clean Ru(0001) vs. amorphous Al2O3 with 7.2 OH/nm², initial uptake of tetrakis(dimethylamido)titanium with no inhibitor, precursor gas at 10 Pa by transition-state theory on r2SCAN+rVV10 (no better than guessing on published processes) (remark: this method missed its lab check on sticking probabilities; first steps on ideal surfaces, not a film's selectivity; one patch of a glass that a learned potential made; the limits are for a further step that takes 1 s or no time; the slab has a lower form; this approach missed its lab check on selectivity; uptake on Ru(0001) may be too high) → lower limit of log10 of the uptake rate on Ru(0001) over that on Al2O3 (350 °C) 0.0, upper limit of log10 of the uptake rate on Ru(0001) over that on Al2O3 (350 °C) 1.1
wurtzite-structure AlN alloyed with B at 16.7% cation-site occupancy, B atoms filling entire columns along c, no external stress, supercell composition Al40B8N48, one polar domain by HSE06 (remark: the same calculation in r2SCAN+rVV10 missed its lab check) → piezoelectric constant d33 5.2 pm/V, piezoelectric constant d31 -2.0 pm/V, piezoelectric constant d15 -1.5 pm/V, piezoelectric constant d33,f of a clamped film (along c) 3.89 pm/V
Chevrel phase InMo6Se8 (space group R-3), relaxed using the r2SCAN functional by HSE06 → ballistic conductance per area (across the (0001) plane) 0.180 ×10¹⁵ S/m², ballistic conductance per area (across the (10-10) plane) 0.167 ×10¹⁵ S/m², ballistic conductance per area (across the (11-20) plane) 0.168 ×10¹⁵ S/m², ballistic conductance per area (across the (10-11) plane) 0.173 ×10¹⁵ S/m²
gaseous MgHEt⁺, doublet, cation of: ethylhydridomagnesium by ωB97X-D3(BJ) → zero-point energy 1.811 eV
amorphous InGaZnO_x (In/Ga/Zn molar ratio 2/1/2), O atom (bonded to 1 In, 1 Ga and 1 Zn; 1.73 Å from the defect) at an O vacancy holding two H (charge +2; as one H on metal and a hydroxyl; the missing O was bonded to 3 In and 1 Ga; nearest metals Ga at 1.8 Å, In at 2.3 Å, In at 2.5 Å, In at 2.5 Å and Ga at 3.6 Å) by r²SCAN (remark: not checked against measurements; a learned potential made the glass; without the cell's charged background, about 0.2 eV higher per unit of positive charge; with the core hole its sign may differ) → initial-state O 1s binding-energy shift (relative to its element's mean in the defect-free film) 0.07 eV, initial-state O 1s binding-energy shift (relative to the same atom without the defect) 0.59 eV
fcc Ir Σ9 (552)/(-1-12) [1-10] asymmetric tilt GB by RPBE (remark: the same calculation in r2SCAN missed its lab check) → grain boundary energy 1.321 J/m²
amorphous phase of Zn2SiO4, reaction Zn-O + H2O → Zn-OH + H-O of one molecule with one Zn-O bond, at one representative 1.9 Å Zn–O bond, attacked Zn coordinated by 4 O, leaving O by 1 Si and 2 Zn at 113° and 119° to that bond by r2SCAN+rVV10 (remark: a learned potential made the glass; other bonds change too; the attacked bond doesn't fully break; includes a lasting rearrangement of the glass) → zero-point correction to the reaction energy (from the free gas and the empty glass) 0.09 eV
gas-phase dissociative electron attachment e⁻ + IrMe(CO)2 → Ir(CO)2⁻ + CH3 by PBE0-D3(BJ)//ωB97X-D3(BJ) (remark: not checked against measurements) → thermochemical threshold energy at 0 K 0.35 eV
NbSi2 (space group P6_222), exactly stoichiometric by PBEsol + transition-state theory with r2SCAN vibrations (remark: the same calculation in r2SCAN missed its lab check on diffusion in compounds; a lower path may exist) → Arrhenius activation energy at 300 °C of the net-transport (not tracer) diffusivity of Nb (in the basal plane) 6.55 eV, log10 of the net-transport (not tracer) diffusivity of Nb in cm²/s at 100 °C (in the basal plane) -88.5, log10 of the net-transport (not tracer) diffusivity of Nb in cm²/s at 300 °C (in the basal plane) -57.5, log10 of the net-transport (not tracer) diffusivity of Nb in cm²/s at 400 °C (in the basal plane) -49.0
CH3C on the (10-15) surface of ruthenium by optB88-vdW//rev-vdW-DF2 (remark: the same calculation in rev-vdW-DF2 missed its lab check) → formation energy (against CH4(g) and H2(g)) 1.05 eV
AlN, phosphorus substitutional on nitrogen, charge +1, spin 1/2, about C3v symmetry, nucleus: Al with 3 N at 1.85 to 1.88 Å and 1 P at 2.22 Å, 2.22 Å from the atom with the most spin, mean of 3 alike by r2SCAN on HSE06 geometries (remark: the isotropic part lacks core polarization) → isotropic ²⁷Al hyperfine coupling a -12.8 MHz, axial ²⁷Al hyperfine coupling b (A∥ = a + 2b) 1.27 MHz
Cu2O(100) slab with 5.6 bridge-bonded OH per nm² (native Cu oxide model), (cyclopentadienyl)tris(dimethylamido)hafnium adsorbed, cell footprint 1.43 nm² by r2SCAN+rVV10 → change in the cell's dipole moment on adsorption (positive if its positive end points outward) 0.36 e Å, zero-point correction to the adsorption energy 0.03 eV, harmonic entropy of adsorption (250 °C, 1 bar) -225 J/(mol K)
gas-phase reaction Al(dmap)I2 → Al(CH3N(CH2)CH3)I2 + CH3CHO, dmap: 1-dimethylamino-2-propoxide by PBE0-D3(BJ) (remark: not checked against measurements) → reaction enthalpy at 298 K 269.0 kJ/mol, reaction entropy at 298 K and 1 bar 205 J/(mol K)
CHCHCHC on the (111) surface of rhodium by optB88-vdW//rev-vdW-DF2 (remark: the same calculation in rev-vdW-DF2 missed its lab check) → formation energy (against CH4(g) and H2(g)) 3.88 eV
CaF2(111), ligand transfer F* + SiCl4 → Cl* + SiFCl3, which hands Cl to a top Ca atom (originally bonded to 7 F), simulation cell with a 1.52 nm² cross-section parallel to the surface by r2SCAN+rVV10 (remark: not checked against measurements) → adsorption energy before reaction (negative if bound) -0.51 eV, reaction energy (from the separated reactants to the separated products) -0.73 eV, reaction energy (from the separated reactants to the adsorbed products, before desorption) -1.16 eV, desorption energy of the gaseous product 0.43 eV
clean molybdenum (110) surface, reaction Mo(PhEt)2 → C16H19Mo* + H* (by C-H scission; Mo(PhEt)2 = bis(ethylbenzene)molybdenum) at a full inhibitor layer of aniline (bound by aniline → C6H6N* + ½ H2; 2.6 per nm²), less one molecule per cell,, supercell area 1.54 nm², p_gas = 10 Pa by transition-state theory on rev-vdW-DF2//r2SCAN+rVV10 (remark: not checked against measurements; a spectator ligand has slipped on or left its metal; a structure isn't fully relaxed; with estimated vibrations) → log10 of the reaction probability per collision (250 °C) 0.0
amorphous indium-gallium oxide (1:2 In:Ga), In atom (bonded to 5 O; to 6 O without the defect; 3.66 Å from the defect) at an O vacancy (charge 0; the missing O was bonded to 4 In; nearest metals In at 1.9 Å, In at 2.1 Å, In at 2.2 Å, Ga at 3.3 Å and In at 3.6 Å) by r²SCAN (remark: not checked against measurements; a learned potential made the glass; with the core hole its sign may differ) → initial-state In 1s binding-energy shift (relative to its element's mean in the defect-free film) 0.27 eV, initial-state In 1s binding-energy shift (relative to the same atom without the defect) -0.03 eV
reaction 1.321 NbSi2(s) + NbF5(g) → 0.4643 Nb5Si3(s) + 5/4 SiF4(g) by optB88-vdW//rev-vdW-DF2 (remark: this method missed its lab check, putting depositions too far uphill) → electronic reaction energy -1.94 eV, reaction free energy with each gas at 1 bar (200 °C) -1.92 eV, reaction free energy with each gas at 1 bar (300 °C) -1.92 eV, reaction free energy with each gas at 1 bar (400 °C) -1.92 eV
amorphous InGaZnO_x (In/Ga/Zn molar ratio 2/2/1), O atom (bonded to 2 Ga and 1 Zn at 1.85 to 2.05 Å), pristine structure from quench run 1 by r2SCAN with semicore states (remark: such values missed their lab check; a learned potential made the glass) → quadrupole coupling C_Q of ¹⁷O 4.34 MHz
[Pb(HO2)(H2O)5]+ in aqueous media, pentagonal pyramidal, singlet, ligand bound by 1 O, protonated at O; ligand, in any protonation state: peroxide by B3LYP-D4/C-PCM with 12 explicit outer waters → mean bond length from Pb to the ligand's O 2.351 Å, mean bond length from Pb to water 2.710 Å, number of hydrogen bonds donated to the outer waters 10, number of hydrogen bonds accepted from the outer waters 6
TaNBr3_ad → TaBr3_ad + N_ad on TaN(10-11) (ε phase, N termination) by rev-vdW-DF2 (remark: the saddle has no imaginary mode on a rigid slab; the barrier may be too low, as DFT didn't follow the whole path) → Ta-N distance in the transition state (breaking bond) 3.47 Å, net Bader charge on the adsorbate in the transition state -1.30 e, zero-point correction to the forward barrier -0.03 eV
α-cristobalite SiO2(101) surface with 4.9 single silanol groups per nm², F atom (bonded to Nb) of intact adsorbed NbF5, surface concentration Γ = 0.61 nm⁻² by r2SCAN on r2SCAN+rVV10 geometries → Bader charge of F (ground state) -0.60 e, Bader charge of F (with the core hole, counting its charge) 0.07 e, adsorbate's gain of Bader electrons with the core hole (which overstates the charge transfer) 0.12
amorphous InGaZnO4 with a low mass density of 4.75 g cm⁻³, O atom (bonded to 1 In and 2 Ga at 1.85 to 2.15 Å), pristine structure from quench run 5 by r²SCAN (remark: such values missed their lab check; a learned potential made the glass) → quadrupole coupling C_Q of ¹⁷O 5.31 MHz, field-gradient asymmetry η 0.31
the reaction cyclo[C(CHCH)CHCHCHCH]* → cyclo[C(CHC)CHCHCHCH]* + H* on Al-terminated RuAl(100) by harmonic transition-state theory on RPBE//rev-vdW-DF2 → log10 of the forward rate constant in s⁻¹ (200 °C) 1.1, log10 of the forward rate constant in s⁻¹ (300 °C) 3.1, log10 of the forward rate constant in s⁻¹ (400 °C) 4.5, log10 of the backward rate constant in s⁻¹ (300 °C, per site at unit coverages) 10.0
Ba3Al2Sn2 (space group Immm), r2SCAN structure, axes a < b < c by LAK → product ρλ of resistivity and mean free path (constant mean free path, along a) 31.9 ×10⁻¹⁶ Ω m², product ρλ of resistivity and mean free path (constant mean free path, along b) 46.6 ×10⁻¹⁶ Ω m², product ρλ of resistivity and mean free path (constant mean free path, along c) 385 ×10⁻¹⁶ Ω m², product ρλ of resistivity and mean free path (constant mean free path, from the conductivity's mean over directions) 54.1 ×10⁻¹⁶ Ω m²
amorphous indium-gallium oxide (3:1 In:Ga), In atom (bonded to 5 O at 2.08 to 2.24 Å), pristine structure from quench run 1 by LAK on r2SCAN geometries (remark: such values missed their lab check, which had only other elements; a learned potential made the glass) → quadrupole coupling C_Q of ¹¹⁵In -227 MHz
substrate-free HfO2 film 6 cation layers thick, cut parallel to the (001) plane of the antipolar Pbca crystal, hkl for a 10.0 × 5.2 × 5.0 Å cell, ε_biax = +3%, bare by r2SCAN+rVV10 (remark: not checked against measurements; the k-mesh can miss a band edge) → electron affinity (from the bulk band edge, mean of both faces) 3.71 eV
zincblende Si0.5Ge0.5, platinum substitutional on silicon, ordered alloy, ground-state structure in each charge state by HSE06 (remark: a charge isn't stable at this strain; not checked against measurements) → change in formation energy at -2% biaxial strain in the (001) plane in the most favourable orientation (charge +1, Fermi level at the valence band top) -64 meV
amorphous SiO2 (OH/Si = 1/6, modeled as Si36O75H6), reaction Si-OH + H2 → Si-H + H2O of one molecule with one Si-OH bond, local geometry of one 1.62 Å bond selected for an energetically low transition state: target Si linked to 4 O, outgoing O to 1 H and 1 Si at 118° relative to the reacting bond by PBE0-D3(BJ) on r2SCAN+rVV10 geometries (remark: not checked against measurements; the glass is a bond-switching model) → energy of the molecule beside the bond before it reacts (relative to the free gas and the empty glass) 0.00 eV
amorphous indium-zinc oxide (1:1 In:Zn), In atom (bonded to 5 O; 3.47 Å from the defect) at an O vacancy (charge +2; the missing O was bonded to 2 In and 2 Zn; nearest metals Zn at 2.3 Å, In at 2.5 Å, In at 2.7 Å, Zn at 3.1 Å and Zn at 3.2 Å) by HSE06 on r2SCAN geometries (remark: such values missed their lab check, which had only other elements; a learned potential made the glass) → quadrupole coupling C_Q of ¹¹⁵In -328 MHz
amorphous indium-gallium oxide (2:1 In:Ga), O atom (bonded to 3 In and 1 Ga; 3.15 Å from the defect) at an O vacancy (charge +2; the missing O was bonded to 1 In and 2 Ga; nearest metals Ga at 2.3 Å, Ga at 2.4 Å, In at 2.4 Å, Ga at 3.1 Å and Ga at 3.1 Å) by LAK on r2SCAN geometries (remark: such values missed their lab check; a learned potential made the glass; the structure isn't a minimum in HSE06; includes a lasting rearrangement of the glass) → quadrupole coupling C_Q of ¹⁷O 2.12 MHz
beta-Si3N4, nitrogen vacancy defect neighboring interstitial hydrogen, charge -3, spin 1/2, on the N site with 3 Si at a mean 1.74 Å, about Cs symmetry, nucleus: N with 3 Si at 1.68 to 2.06 Å, 2.06 Å from the atom with the most spin by HSE06 → principal ¹⁴N hyperfine value (smallest in size) 36.8 MHz, principal ¹⁴N hyperfine value (middle in size) 36.9 MHz, principal ¹⁴N hyperfine value (largest in size) 42.4 MHz, core-polarization part of the isotropic ¹⁴N hyperfine coupling -1.14 MHz